compound, symmetry, system, method, remark, result
trigonal Mo4Cr4CN7, "P3m1, No. 156", "In on the Cr site (In_Cr) (site 4 of 4), with 25% indium", r2SCAN, doubtful, density of states within about 0.4 eV of the Fermi level 0.487 states/eV per atom
orthorhombic TiSnS4(110) surface, "Imma, No. 74", d_slab = 5.0 Å, PBE, -, theoretical smallest direct gap 0.767 eV
monoclinic Li3GaIn2O6, "C2/m, No. 12", -, PBEsol, doubtful, hole mass (harmonic mean over directions) 1.415 m_e
As2Se3, C2/m, "sheet, 1 layer", PBE+D3(BJ), -, mean distance to the nearest neighbour 2.520 Å; height between the outermost atoms 5.759 Å; lattice constant a 3.737 Å; lattice constant b 9.399 Å
monoclinic Hg2ZnTe2S, "Cm, No. 8", -, PBEsol+D3, -, bulk modulus 66 GPa
CdHg3Zn4Se8, R3m, -, r²SCAN+rVV10, doubtful: it includes the strain energy of another functional's geometry, formation energy -0.55 eV/atom
tetragonal HfC, "I4/mmm, No. 139", "N on the C site (N_C), 12.5% N-doped, under +1% (001) epitaxial strain", PBEsol, -, density of states within about 0.4 eV of the Fermi level 0.152 states/eV per atom
gamma-InSe, R3m, "sheet, 3 layers", HSE06@PBE, -, ionization potential 5.81 eV